Q: What does r²SCAN give for orthorhombic Ta3WS8 (tantalum tungsten sulfide) (Cmmm)?
A: The near-Fermi-level density of states (DOS, window half-width ≈ 0.4 eV) is 0.507 states/eV per atom.

Q: What does GW (G0W0@PBE) give for trigonal Sn2SSe3 (P3m1) (pressure: 6 GPa)?
A: The calculated direct band gap is 0.814 eV.